Calculated properties

r²SCAN molecular dynamics predicts that the recoil ejection of O from the surface of aminated monoclinic HfO2(001), with 3.8 bridging NH2 and 3.8 bridging OH per nm² (kick along the outward normal to the O atom, which has 3 O-Hf bonds to the surface and lies 2.63 Å below the highest atom, 1.06 nm² cell at 0 K, one trajectory after a recoil of 12.42 eV) has a max. O restoring force of 4.70 eV/Å, an outward z-displacement of O at max. force of 1.61 angstrom, a zenith angle of the direction of travel as the ejected O clears the surface of 15 deg, a lateral KE of the ejected O as it comes clear of 0.10 eV, a substrate kinetic energy as the oxygen atom escapes from the surface of 0.82 eV and a displacement of the most displaced slab atom as the oxygen atom clears the surface of 0.31 angstrom.
r²SCAN molecular dynamics gives the recoil ejection of O from the surface of reconstructed bare monoclinic ZrO2(001) (PKA: O with 3 O–Zr bonds to the surface, depth from topmost atom: 1.62 Å, E_PKA = 12.44 eV, direction: outward normal, cell: 1.07 nm², temperature: 0 K, one trajectory) a max. O restoring force of 5.22 eV/Å, an outward z-displacement of O at max. force of 1.96 angstrom, a zenith angle of the direction of travel as the ejected O clears the surface of 41 deg, a lateral KE of the ejected O as it comes clear of 0.40 eV, a substrate kinetic energy as the oxygen atom escapes from the surface of 0.97 eV and a displacement of the most displaced slab atom as the oxygen atom clears the surface of 0.57 angstrom.